DFT results

crystal & case & theory & remark & result \\
\hline
an O vacancy with added F near the interface of amorphous HfO2 on monolayer MoS2 & 1.1 Å into the amorphous HfO2 from interface 1 & HSE06+D3(BJ) & one site in one model; the defect moves or rebonds away from this site; a lower structure may be missing; not checked against measurements & passivation reaction energy (negative if exothermic) exchanging atoms with F2 molecules (Fermi level at mid-gap of monolayer MoS2) -3.49 eV; passivation reaction energy (negative if exothermic) from HF, releasing 1/2 H2 (Fermi level at mid-gap of monolayer MoS2) -0.59 eV \\
In-Ga-Zn oxide (amorphous, 2:1:1 metal atomic ratio) & O atom (bonded to 1 In, 1 Ga and 2 Zn; to 1 In, 1 Ga and 1 Zn without the defect; 3.30 Å from the defect) at interstitial H (charge +1; as a hydroxyl; nearest metals Zn at 2.5 Å, Ga at 2.5 Å, In at 2.6 Å, Ga at 2.7 Å and In at 2.8 Å) & r2SCAN & not checked against measurements; a learned potential made the glass; without the cell's charged background, about 0.2 eV higher per unit of positive charge; with the core hole its sign may differ & ΔEB(O 1s, initial state) with respect to the pristine-film O average 0.09 eV; O 1s binding energy shift in the initial-state approximation, relative to the same atom without the defect 0.21 eV \\
amorphous InGaZnO4 & sample 7, generated by quenching, no defect introduced & r2SCAN ΔSCF & such values missed their lab check; a learned potential made the glass & change in mean BE(O 1s) − mean BE(In 3d) vs. crystalline In2O3 0.18 eV; change in the average O 1s − Ga 2p binding energy difference relative to crystalline β-Ga2O3 -0.17 eV; change in mean BE(O 1s) − mean BE(Zn 2p) vs. crystalline ZnO -0.26 eV \\
nitrogen–zinc neutral-atom pair in isolation & lowest-energy state found, separate α and β spatial orbitals & scalar-relativistic r2SCAN & - & net number of unpaired electrons at 1.5 Å 1; net number of unpaired electrons at 1.6 Å 1; net number of unpaired electrons at 1.8 Å 3; net number of unpaired electrons at 2 Å 3 \\